First-principles data

[HSE06] Sr8Sb5Te (No. 82), Ge on the Sb site (site 1 of 2), 1-in-10 replacement: density of states within about 0.4 eV of the Fermi level = 0.381 states/eV per atom